compound	space group	experiment	method	result
hexagonal Y₂Si₄CN₆	No. 173	Y2Si4CN6 (P21/c): density = 4.23 g/cm³ (X-ray density)	r2SCAN meta-GGA	density 4.19 g/cm³; energy above competing phases 35 meV/atom; cohesive energy 6.24 eV/atom
rhombohedral Zr₂Os₃Ir	No. 166	-	r2SCAN meta-GGA	density 15.59 g/cm³; energy above competing phases 65 meV/atom; cohesive energy 7.62 eV/atom; states at Fermi level 0.89 per eV per atom